Simulation summary

second intermediate in the aqueous cleavage of the Si-O bond of Si(OH)2-O in the ring Si(OH)2O(SiH2O)3 (a cluster model of SiO2) by HF2⁻ with NH4⁺, 3 further explicit waters, etchant at 1 mol/L, its parts already together, associative path; at this point: adduct
functional: ωB97M-V/SMD//B3LYP-D4
Si-O Wiberg bond order (bond to the leaving group): 0.32
intrinsic atomic orbital charge on the central Si: 1.92 e
intrinsic atomic orbital charge on the leaving O: -0.88 e
Si-F Wiberg bond order (new bond): 0.53

the first intermediate in the aqueous cleavage of the Si-O bond of Si(OH)F2-OSiH3 (a cluster model of SiO2) by acid hydrolysis with H3O⁺, 6 further explicit waters, etchant at 1 mol/L, associative path; at this point: adduct
functional: ωB97M-V/SMD//B3LYP-D4
Si-O Wiberg bond order (bond to the leaving group): 0.67
intrinsic atomic orbital charge on the central Si: 1.98 e
intrinsic atomic orbital charge on the leaving O: -1.01 e

aqueous species Si(C2H5)(CH3)2–OSiH3, starting species, no attack yet on the dash-marked bond
functional: ωB97M-V/SMD//B3LYP-D4
Si-O Wiberg bond order (bond to the leaving group): 0.70
intrinsic atomic orbital charge on the central Si: 1.58 e
intrinsic atomic orbital charge on the leaving O: -1.01 e
HOMO energy: -9.858 eV
LUMO energy (may be a diffuse state): 1.042 eV

fourth intermediate in the aqueous cleavage of the Si-O bond of Si(NH2)(OH)2-OSiH3 (a cluster model of silicon oxynitride) by H3PO4 with H3O⁺, 3 further explicit waters, etchant at 1 mol/L, its parts already together, associative path; at this point: adduct
functional: ωB97M-V/SMD//B3LYP-D4
Si-O Wiberg bond order (bond to the leaving group): 0.69
intrinsic atomic orbital charge on the central Si: 1.86 e
intrinsic atomic orbital charge on the leaving O: -1.02 e

the first transition state in the aqueous cleavage of the Si-O bond of SiF3-OAl(OH)3⁻ (a cluster model of a silicate of Al) by OH⁻, 3 further explicit waters, etchant at 1 mol/L, associative path; at this point: Si-O forms
functional: ωB97M-V/SMD//B3LYP-D4
remark: continuum solvation is poor at so high a charge
Si-O Wiberg bond order (bond to the leaving group): 0.94
intrinsic atomic orbital charge on the central Si: 2.00 e
intrinsic atomic orbital charge on the leaving O: -1.06 e
Si-O Wiberg bond order (forming bond): 0.24

the second transition state in the aqueous cleavage of the Si-O bond of Si(OSiH3)2(OH)-OH (a cluster model of SiO2) by F⁻ with NH4⁺, 3 further explicit waters, etchant at 1 mol/L, its parts already together, associative path; at this point: 2 H transfers
functional: ωB97M-V/SMD//B3LYP-D4
Si-O Wiberg bond order (bond to the leaving group): 0.72
intrinsic atomic orbital charge on the central Si: 1.91 e
intrinsic atomic orbital charge on the leaving O: -0.92 e

the first intermediate in the aqueous cleavage of the Si-O bond of Si(OSiH3)F2-OSiH3 (a cluster model of SiO2) by F⁻, 4 further explicit waters, etchant at 1 mol/L, associative path; at this point: adduct
functional: ωB97M-V/SMD//B3LYP-D4
Si-O Wiberg bond order (bond to the leaving group): 0.66
intrinsic atomic orbital charge on the central Si: 1.99 e
intrinsic atomic orbital charge on the leaving O: -1.01 e

second intermediate in the aqueous cleavage of the Si-O bond of Si(OH)3-OH by acid hydrolysis with H3O⁺, 6 further explicit waters, etchant at 1 mol/L, associative path; at this point: adduct
functional: ωB97M-V/SMD//B3LYP-D4
Si-O Wiberg bond order (bond to the leaving group): 0.35
intrinsic atomic orbital charge on the central Si: 1.89 e
intrinsic atomic orbital charge on the leaving O: -0.69 e